| Formula | Space group | System | Functional | Remark | E_surf [J/m2] |
|---|---|---|---|---|---|
| Cd3Zn2S2Te3 | Imm2 | (100) surface, 4.3 Å film | DFT (LDA) | doubtful: it includes the strain energy of another functional's geometry | 0.3 |
| rhombohedral PtCu6 | R-3, #148 | (11-20) slab, slab thickness = 10.2 Å | PET-OMAD-S (machine-learned potential) | - | 1.8 |